PBE+D3(BJ) predicts that a Te(I) center (4-fold site) in Li4SrSe2I2 (space group P4/mmm) (1 in 8) has a M_tot per cell of 1 μ_B and a maximum spin magnetic moment on a single atom of 0.686 μ_B.
r²SCAN predicts that a Fe(Ti) center in Sr2TiMoO6 (space group I4/m) (1 in 4) (remark: doubtful) has a M_tot per cell of 0.335 μ_B.
PBE+D3(BJ) gives a Bi(S) center (site 1 of 6) in WMo3S6Se2 (space group Pm) (8.33% Bi) (remark: doubtful: the moment doesn't fit the electron count, so bands are partly filled on this k-mesh) a M_tot per cell of 0.755 μ_B and a maximum spin magnetic moment on a single atom of 0.109 μ_B.
PBE+D3(BJ) gives a neutral v(Ga) center in InGaTe2 (space group P-6m2) (32-atom cell) (remark: doubtful) a M_tot per cell of 0.159 μ_B and a maximum spin magnetic moment on a single atom of 0.009 μ_B.
DFT-LDA predicts that a Bi(Ti) center in tetragonal perovskite lead(II) titanate (1 in 6) has a M_tot per cell of 0.998 μ_B and a maximum spin magnetic moment on a single atom of 0.208 μ_B.
rVV10 gives a neutral v(W) center (next to 6 Te) in WSTe (space group P-6m2) (36-atom cell) (remark: doubtful) a M_tot per cell of 0.337 μ_B and a maximum spin magnetic moment on a single atom of 0.025 μ_B.
GGA-PBEsol gives a neutral Fe(Sb) center in LaFe4Sb12 (space group Im-3) (34-atom cell) (remark: doubtful) a M_tot per cell of 1.326 μ_B and a maximum spin magnetic moment on a single atom of 2.534 μ_B.
r²SCAN+D4 gives a Te(I) center (site 1 of 3) in Cs2Mg2Br3I3 (space group Pm) (16.7% Te) (remark: doubtful) a M_tot per cell of 0.333 μ_B and a maximum spin magnetic moment on a single atom of 0.160 μ_B.
GGA-PBE gives a B(Be) center in SiS2-type beryllium dibromide (25% B) a M_tot per cell of 1 μ_B and a maximum spin magnetic moment on a single atom of 0.150 μ_B.
r²SCAN+rVV10 gives a Co(Pd) center (next to 12 Pd) in PtPd2 (space group P-3m1) (1 in 16) a M_tot per cell of 9.724 μ_B and a maximum spin magnetic moment on a single atom of 2.406 μ_B.
r²SCAN predicts that a Si(B) center in KBe2BO3F2 (space group R32) (1 in 4) has a M_tot per cell of 1 μ_B and a maximum spin magnetic moment on a single atom of 0.268 μ_B.
GGA-PBEsol predicts that a Sb(Si) center (site 1 of 2) in HfZrSi2O8 (space group I-4m2) (1 in 6) (remark: doubtful) has a M_tot per cell of 0.374 μ_B and a maximum spin magnetic moment on a single atom of 0.078 μ_B.
PBE+D3(BJ) predicts that a neutral Hg-on-Ge antisite in Hg2GeO4 (space group Fddd) (28-atom cell) has a M_tot per cell of 2 μ_B and a maximum spin magnetic moment on a single atom of 0.195 μ_B.
AM05+U predicts that Pb substituting for Na in NaMnO2 (space group P2/c) (1 in 8) (remark: doubtful: the moment doesn't fit the electron count, so bands are partly filled on this k-mesh) has a M_tot per cell of 0.641 μ_B and a maximum spin magnetic moment on a single atom of 4.219 μ_B.
DFT-LDA predicts that N substituting for O (site 6 of 6) in β′-MoO3 (space group P21/c) (1 in 24) has a M_tot per cell of 1 μ_B and a maximum spin magnetic moment on a single atom of 0.758 μ_B.
r²SCAN predicts that Zn substituting for Li (site 1 of 2) in Li2TaNbO6 (space group R3) (1 in 8) (remark: doubtful) has a M_tot per cell of 0.259 μ_B and a maximum spin magnetic moment on a single atom of 0.056 μ_B.
PBEsol+D3(BJ) gives a Cd(In) center in a sheet of InGaO2 (11.1% Cd) (remark: doubtful: the moment doesn't fit the electron count, so bands are partly filled on this k-mesh) a M_tot per cell of 0.500 μ_B and a maximum spin magnetic moment on a single atom of 0.093 μ_B.
r²SCAN+rVV10 predicts that a neutral v(Mn) center in manganese monoselenide (space group R-3m) (28-atom cell) (remark: doubtful: the moment doesn't fit the electron count, so bands are partly filled on this k-mesh) has a M_tot per cell of 3.305 μ_B and a maximum spin magnetic moment on a single atom of 4.334 μ_B.
GGA-PBEsol predicts that a neutral v(O) center (next to 4 Sr) in strontium pyrotantalate (space group Fd-3m) (44-atom cell) (remark: doubtful: the moment doesn't fit the electron count, so bands are partly filled on this k-mesh) has a M_tot per cell of 1.778 μ_B and a maximum spin magnetic moment on a single atom of 0.099 μ_B.
GGA-PBEsol predicts that a C(N) center in BaSrNBr (space group R3m) (1 in 7) has a M_tot per cell of 1 μ_B.
DFT-LDA predicts that a Sb(Se) center in Mo2S3Se (space group P-3m1) (1 in 6) (remark: doubtful) has a M_tot per cell of 0.492 μ_B and a maximum spin magnetic moment on a single atom of 0.103 μ_B.
r²SCAN+rVV10 predicts that a Te(I) center (site 2 of 2) in beta-bismuth(I) iodide (space group C2/m) (1 in 12) (remark: doubtful) has a M_tot per cell of 0.500 μ_B and a maximum spin magnetic moment on a single atom of 0.172 μ_B.
GGA-PBE gives a neutral v(Ag) center in tetragonal silver gallium disulfide (32-atom cell) (remark: doubtful) a M_tot per cell of 0.457 μ_B and a maximum spin magnetic moment on a single atom of 0.034 μ_B.
PBE+D3 gives a Si(Sb) center (5-fold site) in Sb2SSeI2 (space group Pmn2_1) (1 in 8) a M_tot per cell of 1 μ_B and a maximum spin magnetic moment on a single atom of 0.199 μ_B.
WC predicts that a N(O) center in Cu2CaO2 (space group I4_1/amd) (25% N) (remark: doubtful: the moment doesn't fit the electron count, so bands are partly filled on this k-mesh) has a M_tot per cell of 0.869 μ_B and a maximum spin magnetic moment on a single atom of 0.147 μ_B.
PW91 predicts that a neutral Al(i) center in GaAl6Sb7 (space group I-4m2) (28-atom cell) (remark: doubtful) has a M_tot per cell of 0.374 μ_B and a maximum spin magnetic moment on a single atom of 0.111 μ_B.
GGA-PBEsol predicts that a neutral v(Mg) center in magnesium carbodiimide (space group R-3m) (32-atom cell) (remark: doubtful: the moment doesn't fit the electron count, so bands are partly filled on this k-mesh) has a M_tot per cell of 1.435 μ_B and a maximum spin magnetic moment on a single atom of 0.094 μ_B.
GGA-PBE gives a neutral v(Hf) center (site 1 of 2) in Hf3ZrO8 (space group Pmm2) (24-atom cell) a M_tot per cell of 4 μ_B and a maximum spin magnetic moment on a single atom of 0.748 μ_B.
PBEsol+D3 gives a neutral v(Ge) center in GeSiO4 (space group P2/c) (24-atom cell) a M_tot per cell of 4 μ_B and a maximum spin magnetic moment on a single atom of 0.359 μ_B.
GGA-PBE predicts that an In(Pt) center in vacancy-ordered double perovskite cesium hexaiodoplatinate(IV) (1 in 4) (remark: doubtful) has a M_tot per cell of 0.345 μ_B and a maximum spin magnetic moment on a single atom of 0.028 μ_B.
r²SCAN gives a neutral v(As) center (site 2 of 5) in In6PAs5 (space group P1) (24-atom cell) (remark: doubtful: the moment doesn't fit the electron count, so bands are partly filled on this k-mesh) a M_tot per cell of 0.664 μ_B and a maximum spin magnetic moment on a single atom of 0.110 μ_B.
PW91 predicts that a neutral H(i) center in Al3BN4 (space group P-42m) (under +2.4% of biaxial strain in the (001) plane, 32-atom cell) has a M_tot per cell of 0.969 μ_B and a maximum spin magnetic moment on a single atom of 0.250 μ_B.